Calculated properties

SevenNet-l3i5 (machine-learned potential) run on GaNi2La2As (P-6m2) finished: V/N = 21.2 A^3/atom
PET-OMat-S+D3(BJ) (machine-learned potential) run on TeSe2 (C2), under 4 GPa pressure finished: V/N = 23.9 A^3/atom